Computed values

1. Pb3(PO4)2 (space group C2/c), (100) surface, ending in half a plane of Pb over O, from the bulk band edges: r²SCAN electron affinity χ 1.8 eV
2. (100)-oriented melilite-type BeCa2Si2O7 surface, CaO-terminated, with SiO beneath, from the bulk band edges: r²SCAN electron affinity χ -0.9 eV
3. Sr5Sb3F (space group I4/mcm), (112) surface, ending in half a plane of Sr2F2 over Sr, from the bulk band edges: HSE06 electron affinity χ 1.4 eV
4. (001)-oriented Ni3Fe4P6O24 surface (space group P-1, no. 2), terminated by a half-occupied layer of O, with FeO beneath, from the bulk band edges: r²SCAN+U electron affinity χ 5.1 eV
5. (100)-oriented ordered Ba0.5Sr0.5TiO3 surface (space group I4mm, no. 107), terminated by a half-occupied layer of O, with BaSrTi2O2 beneath, from the bulk band edges: r²SCAN electron affinity χ 4.0 eV
6. (11-2)-oriented yavapaiite-type BaGeP2O8 surface, O-terminated, with O and 2 O beneath, from the bulk band edges: r²SCAN electron affinity χ 2.7 eV
7. (031)-oriented ordered Ge0.3125Si0.6875 surface (space group P1, no. 1), Ge5Si11-terminated, with Ge5Si11 beneath, from the bulk band edges: r²SCAN electron affinity χ 4.2 eV
8. MgSi2B12 (space group Pnma), (001) surface, ending in MgB6 over Si, from the bulk band edges: r²SCAN electron affinity χ 3.2 eV
9. (20-1)-oriented ZrCu2Te2Se surface (space group C2/m, no. 12), Se-terminated, with Te beneath, from the bulk band edges: HSE06 electron affinity χ 4.2 eV
10. (11-1)-oriented Mg3PtO8B2 surface (space group C2/m, no. 12), O-terminated, with 2 O beneath, from the bulk band edges: r²SCAN electron affinity χ 4.0 eV
11. (001)-oriented IrY6I10 surface (space group P-1, no. 2), I-terminated, with I and I beneath, from the bulk band edges: HSE06 electron affinity χ 3.7 eV
12. V9S8 (space group P1), (001) surface, ending in V2S2 over 2 S, from the bulk band edges: HSE06 electron affinity χ 3.9 eV
13. (11-1)-oriented C8H10K2N2Zn surface (space group C2/c, no. 15), H-terminated, with a half-occupied layer of H, H and C beneath, from the bulk band edges: HSE06 electron affinity χ -0.1 eV
14. (001)-oriented NiSb2F12 surface (space group P-1, no. 2), F-terminated, with F, F and Sb beneath, from the bulk band edges: r²SCAN+U+rVV10 electron affinity χ 5.9 eV
15. (10-10)-oriented DyCoC6N6 surface (space group P63/mmc, no. 194), terminated by 2 N, with Dy beneath, from the bulk band edges: r²SCAN (remark: 4f levels left out) electron affinity χ 3.0 eV
16. (110)-oriented Ta2BaO6 surface (space group Pbam, no. 55), terminated by a half-occupied layer of Ba, with O beneath, from the bulk band edges: r²SCAN electron affinity χ 1.2 eV